compound, space group, system, functional, remark, result
the aqueous cleavage of the Si-Si bond of SiH2(SiH3)-SiH3 (a cluster model of silicon) by water (helped by F⁻), -, "3 further explicit waters, etchant at 1 mol/L, direct path with no adduct", PBE0-D3(BJ)/SMD//B3LYP-D4, "this method missed its lab check; no saddle was found, so a constrained structure stands in for it", "free energy of the first transition state (Si–O bond formation, Si–Si bond breaking and hydrogen transfer) with respect to the isolated reactants at 25 °C 114.4 kJ mol⁻¹"
gaseous GeCl3, -, name: trichlorogermyl radical, binary-encounter-Bethe (BEB) theory on Hartree-Fock orbitals with an ωB97M-V threshold, -, maximum total electron-impact ionization cross section 11.9 Å²
4H-SiC, P63mc, "Cl on C's site next to interstitial H, 4H polytype, charge +2, Cs symmetry, local vibrational mode: the 2nd highest of 3, a bend or wag of H across its bond to Si", DFT (r2SCAN), the structure may be metastable in r2SCAN, fractional contribution of the defect's hydrogen atom to the kinetic energy of the mode 0.94; angle between the c axis and the displacement of the defect H atom 89 degrees
a-InGaZnO (In:Ga:Zn = 4:1:1), -, "O atom (bonded to 2 In and 1 Ga; 3.36 Å from the defect) at interstitial H (charge +1; as a hydroxyl; nearest metals Zn at 2.5 Å, In at 2.6 Å, Ga at 2.6 Å, In at 2.7 Å and In at 3.0 Å)", DFT (r2SCAN), "not checked against measurements; a learned potential made the glass; without the cell's charged background, about 0.2 eV higher per unit of positive charge; with the core hole its sign may differ", initial-state O 1s core-level binding energy shift relative to the O average in the defect-free film -0.74 eV; change in the atom's initial-state O 1s binding energy on introducing the defect -0.26 eV
damiaoite (In2Pt), -, -, r²SCAN + SOC, not checked against measurements, "combined area of the spin-up and spin-down Fermi surfaces 31.2 Å⁻²; average carrier speed at the Fermi level 11.7 ×10⁵ m/s; g(EF), electronic density of states per atom at the Fermi level 0.372 states/(eV atom)"
a-InGaZnO (In:Ga:Zn = 3:1:2), -, "O atom (bonded to 2 In, 1 Ga and 1 Zn at 1.92 to 2.12 Å), defect-free, melt-quenched sample 7", r²SCAN with semicore states, such values missed their lab check; a learned potential made the glass, NQCC C_Q for ¹⁷O -1.03 MHz
*Mo(HCl)(NH2)Cl → *Mo(NH2)Cl + *HCl on β-Mo2N(001) (Mo/N-terminated), -, -, harmonic transition-state theory on optB88-vdW//rev-vdW-DF2, "the same calculation in rev-vdW-DF2 missed its lab check on barriers; only an estimate, as no saddle converged", base-10 logarithm of the forward reaction rate constant in s⁻¹ at 200 °C 11.0; base-10 logarithm of the forward reaction rate constant in s⁻¹ at 300 °C 11.2; base-10 logarithm of the forward reaction rate constant in s⁻¹ at 400 °C 11.4
IGZO, "P2/m, #10", "substitutional Hf on the In site paired with a Zn vacancy defect, Ga and Zn ordered in rows, charge 0, spin 1/2, on the In site with 6 O at a mean 2.19 Å, about C1 symmetry, nucleus: Ga with 5 O at 1.87 to 2.18 Å, 1.89 Å from the atom with the most spin", DD-PBE0 on HSE06 geometries, this charge is never the stable one; the isotropic part lacks core polarization, ⁶⁹Ga isotropic hyperfine coupling -97.4 MHz; ⁶⁹Ga anisotropic hyperfine parameter b (A∥ = a + 2b) -1.08 MHz
SiClF3 adsorbed on the Si/Ti termination of Ti5Si3(0001), -, -, detailed balance with unit sticking on optB88-vdW//rev-vdW-DF2, "the same calculation in rev-vdW-DF2 missed its lab check on binding energies; the program warned about an electronic state; some starts fell apart, so it may be short-lived", log10 of the desorption rate constant in s⁻¹ at 200 °C -2.1; log10 of the desorption rate constant in s⁻¹ at 300 °C 1.2; log10 of the desorption rate constant in s⁻¹ at 400 °C 3.5
TaCl2* → TaCl* + Cl* on the Si-terminated TaSi2(10-12) surface, -, -, r²SCAN+rVV10//rev-vdW-DF2, this method puts whole depositions too far uphill, "reaction energy relative to isolated adsorbed species, without coadsorbate interactions -0.21 eV"
gadolinium- and germanium-doped Pca2_1 HfO2 with the two dopants on 12.5% and 6.25% of the cation sites respectively and 3.12% of the O sites vacant for charge compensation, -, "zero stress, single Hf26Gd4Ge2O62 SQS, single domain, axis 1 ∥ long axis, axis 3 ∥ P (fluorite reference)", DFT (PBEsol), not checked against measurements, second-order elastic constant C11 317 GPa; second-order elastic constant C22 343 GPa; second-order elastic constant C33 347 GPa; second-order elastic constant C23 116 GPa; second-order elastic constant C13 106 GPa; second-order elastic constant C12 131 GPa
Rh5B4, "P63/mmc, #194", relaxed using the r2SCAN functional, r²SCAN + SOC + Boltzmann transport with a constant mean free path, the same calculation in r2SCAN missed its lab check; a component's sign depends on the scattering that is assumed, "ordinary RH at 295 K (H ∥ a, low-field limit, negative if electron-like) 3.48 ×10⁻¹⁰ m³/C; low-field ordinary Hall coefficient RH at 295 K for B ∥ c 0.849 ×10⁻¹⁰ m³/C; direction-averaged ordinary low-field Hall coefficient RH at 295 K (negative for electrons) 2.60 ×10⁻¹⁰ m³/C"